Formula; Space group; Case; Functional; Remark; Result
Pd5In3; Pbam; r2SCAN structure, axes c < a < b; r2SCAN+SOC; -; average carrier speed at the Fermi level 5.57 ×10⁵ m/s
interstitial Ni in a-SiCN:H with 39 at.% H; -; charge 0, mean over cells' lowest sites; r2SCAN meta-GGA; "not checked against measurements; the glass is a bond-switching model"; "heat of solution relative to bulk Ni 1.46 eV; E_sol vs. isolated Ni atom -3.13 eV"
V₃B₂; #127; -; DFT (PBEsol); not checked against measurements; "λ_e-ph 0.169; λ_tr along the a axis 0.172; λ_tr along the c axis 0.168; ω_ln (log-averaged phonon frequency) 41.3 meV"
beta1-NiZn; P4/mmm; (111) top surface, current along [1-10], single crystal with fully diffuse surfaces; r2SCAN + a Boltzmann size-effect model; "not checked against measurements; its bulk resistivity comes from a calculation that missed its lab check"; "thin-film resistivity at 295 K and 5 nm thickness 16.5 uOhm cm; thin-film resistivity at 295 K and 10 nm thickness 10.9 uOhm cm; thin-film resistivity at 295 K and 20 nm thickness 7.89 uOhm cm"
gaseous VBr2; -; name: vanadium dibromide; ωB97X-D3(BJ); -; "charge on the V atom from Hirshfeld population analysis (HPA) 0.42 e; Hirshfeld partial charge on each bromine atom -0.21 e; spin population (Hirshfeld) of the vanadium atom 2.98; Hirshfeld N_α − N_β for each Br atom 0.01"
Mo atom inserted into amorphous SiO₂; -; charge +1, mean over cells; DD-PBE0 on r2SCAN geometries; "the same calculation in r2SCAN missed its lab check; a learned potential made the glass"; barrier for 10 Å migration out of its deepest site 0.98 eV
Si (Fd-3m) with Bi on 1.85% of the Si sites (9.2×10²⁰ cm⁻³); -; periodic array of neutral dopants, at the undoped r2SCAN lattice, no spin-orbit coupling; TASK on r2SCAN geometries; not checked against measurements; Fermi level position with respect to the conduction band edge (E_F − E_c) 0.270 eV
Al(111) slab, initially bare, with S surface coverage of 7.3 atoms per square nanometre; -; reaction 1/2 S2(g) → S(surface), 0.83 nm² cell; r2SCAN+rVV10; "this method missed its lab check; a rebuilt layer, which a real surface needn't reach"; "mean differential reaction energy over the range from zero to this coverage -2.58 eV; ΔE_r averaged over the coverage interval starting at 4.8 nm⁻² and ending at this coverage -2.46 eV"
beta-Ga2O3; C2/m; Al on Ga's site next to Si on Ga's site, charge +1, on the Ga site with 6 O at 1.94 to 2.07 Å and the Ga site with 4 O at 1.84 to 1.87 Å, atom: Al with 6 O at 1.87 to 2.00 Å, part of the defect; PBEsol ΔSCF on r2SCAN geometries; such values missed their lab check, which had only other elements; Al 2p XPS chemical shift vs. Al on the Ga site (q = 0) 0.38 eV
pristine Mo(110); -; "surface Mo atom (bonded to H and 10 Mo, and to P of the adsorbate; level with the adsorbate-free surface's top heavy atom; one of 3 alike) beside reacted PH3 (split into P (on Mo) and 3 × H (on Mo)), coverage 0.89 per nm²"; RPBE ΔSCF on r2SCAN+rVV10 geometries; "its lab check passed, but had no case like this; other products may be lower"; "molybdenum 3d5/2 electron binding energy below the Fermi level after calibration against a single experimental peak 227.82 eV; Mo 3d5/2 chemical shift referenced to the substrate's own Mo 3d5/2 line -0.07 eV"
otherwise H-covered Si(001)-2×1; -; "reaction Si2H6(g) → SiH3* + SiH3* (dissociative adsorption; SiH3 goes to the Si atom and SiH3 to the Sn atom) at the two atoms of one dimer (bare Si and bare Sn), 2.36 nm² cell"; RPBE//r2SCAN+rVV10; "r2SCAN+rVV10 missed its lab check on barriers; one fragment hasn't reached its own site; other bonds change too"; ΔE‡_rev 0.31 eV
amorphous Ga-Zn oxide (Ga:Zn = 1:2); -; "O atom (bonded to 2 Ga and 2 Zn; 3.47 Å from the defect) at an O vacancy (charge 0; the missing O was bonded to 1 Ga and 3 Zn; nearest metals Zn at 1.5 Å, Ga at 1.7 Å, Zn at 2.0 Å, Zn at 3.1 Å and Zn at 3.2 Å)"; r2SCAN meta-GGA; "such values missed their lab check; a learned potential made the glass"; "¹⁷O QCC (C_Q) 4.37 MHz; asymmetry parameter of the nuclear quadrupole interaction 0.17"
2×1-reconstructed Si₀.₅Ge₀.₅(100) surface, one Cl per dimer atom; -; etch step H(g) → H (on its neighbour Si), with the surface's Ge-Si parted (the first reaction of H• near the Ge-Si dimer bond of (*Si)2(*SiCl)GeCl), at a site where one Si atom starts bonded to Cl at 2.04, Ge at 2.38, Ge at 2.39, Ge at 2.46 Å, 1.22 nm² cell; RPBE//r2SCAN+rVV10; "not checked against measurements; its electronic state is in doubt; one random arrangement of the alloy"; reaction energy from the separated reactants to the product -0.92 eV
bare RuAl(110) surface; -; "O atom (in CO; bonded to C) of reacted COS (split into CO (on Ru) and S (on Al and Ru)), coverage 1.00 per nm²"; r2SCAN on r2SCAN+rVV10 geometries; other products may be lower; "O Bader charge (ground state) -1.16 e; Bader charge of O with the core hole (hole charge included) -0.73 e; adsorbate's uptake of Bader electrons in response to core ionisation (overstates the charge transfer) 0.95"
threefold-coordinated C atom with one dangling bond and three Si neighbours, near the interface between Al₂O₃ and 4H-SiC(0001); -; 1.1 Å into the 4H-SiC from interface 2, the C face, (000-1), of 4H-SiC against Al2O3; HSE06 hybrid DFT; "one site in one model; this method failed its lab check"; effective correlation energy U_eff at charge state 0 1.38 eV
TiN; #225; Co_N center, rich limits set by the pure elements or spontaneous vacancies, ignoring other compounds; PBEsol on r2SCAN geometries; not checked against measurements; "defect formation energy of dissolved Co, Ti-rich chemical potentials, bulk Co reference 3.00 eV; defect formation energy of dissolved Co, N-rich chemical potentials, bulk Co reference 5.54 eV"
bare W(110); -; "(cyclopentadienyl)tris(dimethylamido)hafnium adsorbed on a full inhibitor layer of trimethylamine (bound by NMe3 → C3H8N* + ½ H2; 3.4 per nm²), 1.48 nm² cell"; rev-vdW-DF2//r2SCAN+rVV10; not checked against measurements; E_ads of the molecule (negative = bound) -0.63 eV
adsorbed Fe cluster of size n = 6 on Ru(0001); -; lowest flat-lying form; r2SCAN+rVV10; its magnetic state differs between methods; "shortest Fe-Fe bond length in the cluster 2.55 angstrom; nearest-neighbour distance to surface Ru 2.43 angstrom; Q_Bader of the cluster 1.61 e; sum of the Hirshfeld spin moments of the cluster atoms 20.1 Bohr magnetons; cluster adhesion energy referenced to the unrelaxed gas-phase cluster in its supported shape (positive means bound) 17.61 eV"
t-phase Hf₀.₅Zr₀.₅O₂ (P42/nmc) with 6.25% Sr (cation-site basis) and 3.12% compensating O vacancies (O-site basis); -; clamped to the polar phase's (001) plane at 0% biaxial strain, in its own lowest orientation, one quasi-random Hf15Zr15Sr2O62 cell; DFT (PBEsol); "not checked against measurements; the tetragonal cell is distorted, and is tetragonal only on average"; "smallest of the three pseudocubic lattice parameters 5.040 angstrom; middle pseudocubic lattice parameter 5.096 angstrom; longest pseudocubic lattice constant 5.266 angstrom"
amorphous InGaZnO_x (In/Ga/Zn molar ratio 3/1/2); -; "O atom (bonded to 2 Ga and 2 Zn; 3.07 Å from the defect) at an O vacancy (charge 0; the missing O was bonded to 2 In and 1 Ga; nearest metals In at 1.7 Å, In at 2.3 Å, Ga at 2.4 Å, Ga at 3.1 Å and Zn at 3.5 Å)"; LAK on r2SCAN geometries; "such values missed their lab check; a learned potential made the glass; it may ionize in a larger cell"; ¹⁷O QCC (C_Q) -3.00 MHz
aqueous equilibrium [CrO2F3]⁻ + HF ⇌ [CrOF4(OH)]⁻; -; -; ωB97M-V/SMD//B3LYP-D4 with 12 explicit outer waters plus a DLPNO-CCSD(T) correction found without them; "not checked against measurements, and ωB97M-V/SMD's mean absolute error on binding constants is 1.8 log units; a large T1 diagnostic; a relaxation didn't converge; a species often fell apart among outer waters"; log K_eq at 25 °C -26.0
otherwise hydrogen-covered 4H-SiC(0001); -; reaction SiCl3CH3(g) → SiCl2CH3* + Cl* (dissociative adsorption) at two neighbouring top atoms (bare Si and bare Si), 0.98 nm² cell; ωB97M-V//r2SCAN+rVV10; "r2SCAN+rVV10 missed its lab check on barriers; a spin crossing wasn't calculated; a structure isn't fully relaxed"; "barrier height referenced to the adsorbed state -0.24 eV; E_a,overall (largest energy increase from any state to a later one) 0.00 eV"
reduced-density amorphous InGaZnO₄ (ρ = 5.53 g cm⁻³); -; "O atom (bonded to 2 In and 1 Zn; 3.47 Å from the defect) at an O vacancy (charge 0; the missing O was bonded to 3 In and 1 Ga; nearest metals In at 1.5 Å, Ga at 1.8 Å, In at 2.6 Å, In at 2.7 Å and Ga at 3.2 Å)"; HSE06 on r2SCAN geometries; "such values missed their lab check; a learned potential made the glass; includes a lasting rearrangement of the glass"; ¹⁷O QCC (C_Q) 5.28 MHz
aluminum and tantalum co-doped ZrO₂, monoclinic P21/c polymorph, 6.25% and 6.25% of cation sites respectively; -; stress-free, one quasi-random Zr28Al2Ta2O64 cell; HSE06 on r2SCAN+rVV10 geometries; not checked against measurements; "ΔE_HOMO relative to the polar Pca2_1 phase, aligned at the anions 0.02 eV; CBM relative to the polar Pca21 phase's CBM, anion-aligned -0.19 eV"
Be-alloyed rock-salt MgO containing 2 Be in place of Mg per 16 formula units; -; one quasi-random cell, stress-free, space group Cm, pseudocubic axes a ≤ b ≤ c; DFT-LDA; the same calculation in PBEsol on the r2SCAN+rVV10 structure missed its lab check; "ion-clamped dielectric constant in the a direction 3.14; ε_∞ (E ∥ b) 3.14; ε_∞ along c 3.16"
gaseous VO(OMe); -; name: methoxooxovanadium; binary-encounter-Bethe (BEB) theory on Hartree-Fock orbitals with an ωB97M-V threshold; "not checked against measurements; its ionization threshold is unsure; Hartree-Fock's electronic state may differ from DFT's"; "total ionisation cross section σ_ion for 10 eV electrons 0.184 Å²; total ionisation cross section σ_ion for 12 eV electrons 0.452 Å²; total ionisation cross section σ_ion for 15 eV electrons 1.41 Å²; total ionisation cross section σ_ion for 20 eV electrons 3.28 Å²; total ionisation cross section σ_ion for 30 eV electrons 6.10 Å²; total ionisation cross section σ_ion for 50 eV electrons 8.64 Å²"
the gas-phase dissociative electron attachment e⁻ + SiMe2(NC4H8) → SiMe(NC4H8)⁻ + CH3; -; ligand: pyrrolidino; CCSD(T)//ωB97X-D3(BJ); not checked against measurements; E_th (thermochemical, 0 K) 2.09 eV
Al₆Re; #63; r2SCAN structure, axes b < a < c; LAK; -; average carrier speed at the Fermi level 6.21 ×10⁵ m/s
gas-phase reaction Te(NHtBu)2 → Te(NH2)(NHtBu) + Me2C=CH2; -; -; ωB97M-V//PBE0-D3(BJ); not checked against measurements; "enthalpy of activation at 298 K (one step) 283.0 kJ/mol; single-step barrier height in Gibbs free energy at 298 K and 1 bar 282 kJ/mol; single-step barrier height in Gibbs free energy at 500 K and 1 bar 282 kJ/mol; single-step barrier height in Gibbs free energy at 700 K and 1 bar 281 kJ/mol"
the gas-phase dissociative ionization e⁻ + AlF2(NH2) → AlF(NH2) + F⁺ + 2 e⁻; -; -; PBE0-D3(BJ)//ωB97X-D3(BJ); not checked against measurements; E_th (thermochemical, 0 K) 23.94 eV
Si(100)-(2×1), with one H on each dimer atom; -; etch step (*Si)2(*SiH)SiF + HF(g) + NH3(g) → (*Si)2SiF2 + *SiH2 + NH3(g) (HF breaking the Si-Si dimer bond, with NH3 as the proton's relay), 1.18 nm² cell; ωB97M-V//r2SCAN+rVV10 with a CCSD(T) cluster correction; not checked against measurements; "ΔE_co-ads of the two molecules prior to reaction (negative means binding) -0.86 eV; overall reaction energy, separated reactants to separated products -1.57 eV; ΔE from separated reactants to adsorbed products, prior to desorption -1.79 eV; desorption energy of the volatile product 0.21 eV"
vacuum-separated Hf₀.₅Zr₀.₅O₂ (111) slab containing 5 cation planes and constructed from the non-centrosymmetric orthorhombic structure (space group Pca2_1); -; polar axis c, Hf and Zr in alternate planes, with 3 H2O taken up on each face per 45 Å² cell; LDA on r2SCAN+rVV10 geometries; "the same calculation in r2SCAN+rVV10 missed its lab check; includes the effect of the field from its faces' net charge"; total-energy change on adsorption per H₂O added to the pristine slab (negative if stabilizing) -1.682 eV